Computed values

GGA-PBEsol predicts that Fr2LuAgBr6 [Fm-3m] (-1.5% uniaxial strain along [110]) has a minimum optical phonon frequency ω_min at the Γ point (imaginary modes negative) of 17.46 cm⁻¹, a mean electronic dielectric constant ε∞ of 3.937 and a static refractive index n(0) averaged over directions of 1.984. MACE-MPA-0 (machine-learned potential) predicts that Sc3Hf2AlRh6 [Immm] has a minimum optical phonon frequency ω_min at the Γ point (imaginary modes negative) of 78.11 cm⁻¹. MACE-MPA-0 (machine-learned potential) predicts that BePbGe2P4 [I-4] (on the lattice of BeCdGe2P4) has a minimum optical phonon frequency ω_min at the Γ point (imaginary modes negative) of 27.50 cm⁻¹. r²SCAN gives Ga3AlNAs3 [Pm] (+1% biaxial strain in the (001) plane) a minimum optical phonon frequency ω_min at the Γ point (imaginary modes negative) of 60.19 cm⁻¹. r²SCAN gives BeZn3Se4 [P3m1] a minimum optical phonon frequency ω_min at the Γ point (imaginary modes negative) of 46.73 cm⁻¹, an average lattice thermal conductivity at room temperature of 14.51 W m-1 K-1, a κph(300 K) perpendicular to the c axis of 15.54 W m-1 K-1, a κL along the c axis at room temperature of 12.44 W m-1 K-1 and an isotopically pure lattice thermal conductivity κ_pure at room temperature, averaged over x, y and z of 15.22 W m-1 K-1. HSE gives ordered CdSe0.5Te0.5 [I-42d] a minimum optical phonon frequency ω_min at the Γ point (imaginary modes negative) of 41.79 cm⁻¹. PET-MAD-S 1.6 (machine-learned potential) gives ordered In0.8Ga0.2P [R3m] a minimum optical phonon frequency ω_min at the Γ point (imaginary modes negative) of 40.05 cm⁻¹, an average lattice thermal conductivity at room temperature of 35.01 W m-1 K-1, a κph(300 K) perpendicular to the c axis of 37.92 W m-1 K-1 and an isotopically pure lattice thermal conductivity κ_pure at room temperature, averaged over x, y and z of 35.34 W m-1 K-1. GGA-PBEsol gives CoSb3 (cobalt triantimonide) [Im-3] (at 1.5 GPa) a minimum optical phonon frequency ω_min at the Γ point (imaginary modes negative) of 79.30 cm⁻¹, an average lattice thermal conductivity at room temperature of 12.04 W m-1 K-1 and an isotopically pure lattice thermal conductivity κ_pure at room temperature, averaged over x, y and z of 12.19 W m-1 K-1. Experimentally, CoSb3 (skutterudite, Im-3) at ambient pressure has a thermal conductivity of 5 W/(m K) (300 K).